Calculated properties

A freestanding sheet of B8C4Te3Se was studied in DFT (PBEsol) (remark: doubtful), where its WF equals 2.99 eV. Within PET-OMat-S (machine-learned potential), palladium on the nickel site (16-fold site) in C15b HfNi5 (site fraction 1/20) is found to have a substitution energy of -0.63 eV. The (100) surface of MgZn2S2Se (I-4m2) (8.0 Å film) was studied in HSE06@PBE, where its EA equals 3.43 eV. Within DFT (PBEsol), scheelite-type YVO4 is found to have a formation energy per atom of -3.10 eV/atom. demicheleite-(Cl) (BiSCl) (Pnma, #62) was studied in PBE+D3(BJ), where its computed band-gap energy equals 1.80 eV. In the lab, BiSCl (Pnma) shows a band gap of 1.89 eV (SbSI type). Within HSEsol, a sheet of PbS is found to have an IP of 4.75 eV. The (010) surface of Ta2O5 (Cmmm) (19.5 Å film) was studied in DFT (PBE) (remark: doubtful: it includes the strain energy of another functional's geometry), where its surface energy γ equals 0.61 J m⁻². a rock-salt InN(001) slab (Fm-3m, #225) (d_slab = 11.8 Å) was studied in DFT-LDA (remark: doubtful), where its WF equals 4.68 eV. vaesite (NiS2) was studied in DFT (r2SCAN), where its density of electronic states g(E) within roughly 0.4 eV on either side of the Fermi level equals 0.718 states/eV per atom. a WZ GaAs(10-10) slab (d_slab = 7.0 Å) was studied in DFT-LDA, where its EA equals 4.03 eV. Experimentally, GaAs (cubic, F-43m) has an electron affinity of 4.07 eV. Within DFT (PBEsol), the titanium niobium nitride Ti2NbN3 (I4/mmm, #139) is found to have a lattice parameter along the a axis of 3.024 Å and a lattice constant c of 12.78 Å. the scandium palladium platinum antimonide Sc2PdPtSb2 (P-4m2, #115) was studied in DFT (PBE) (remark: doubtful: the gap is so narrow that the bands may be inverted), where its me* equals 0.82 m₀. Antimony on the titanium site in cubic SrTiO3 (site fraction 1/7) was studied in DFT (r2SCAN) (remark: doubtful: two programs disagree under PBEsol), where its substitution energy equals 6.40 eV. Within HSE06+D3(BJ)-ATM, tellurium on the chlorine site (9-fold site) in BaSrF2ClI (Pm, #6) (12.5% Te-doped) is found to have a computed largest spacing between adjacent energy levels near the Fermi level of 2.915 eV, a computed gap between the highest occupied and lowest unoccupied levels of 1.462 eV, a M_tot per cell of 1 μ_B and a largest on-site spin moment of 0.565 μ_B. A neutral vacancy on the indium sublattice (next to 4 P) in In3Ga2P3As2 (Cm, #8) (30-atom supercell, referenced to the pure elements) was studied in PET-OMat-S (machine-learned potential), where its ΔEf equals 3.74 eV. A neutral vacancy on the aluminum sublattice (next to 1 As and 3 Sb) in Al4PAsSb2 (R3m, #160) (32-atom supercell) was studied in DFT (PBE) (remark: doubtful: the moment doesn't fit the electron count, so bands are partly filled on this k-mesh), where its M_tot per cell equals 0.656 μ_B and its largest on-site spin moment equals 0.137 μ_B.